Simulation summary

formula & system & theory & remark & QCC C_Q for In-115 [MHz] \\
\hline
amorphous InGaZnO$_4$ (a-InGaZnO$_4$) & In atom (bonded to 7 O; 3.87 Å from the defect) at an O vacancy holding one H (charge -1; as H on metal; the missing O was bonded to 2 In and 1 Zn; nearest metals In at 2.0 Å, In at 2.1 Å, Zn at 2.4 Å, Ga at 2.8 Å and Ga at 2.9 Å) & LAK on r2SCAN geometries & such values missed their lab check, which had only other elements; a learned potential made the glass; metals trap two of the electrons, and in HSE06 such forms are almost never as stable as charge +1 & 267 \\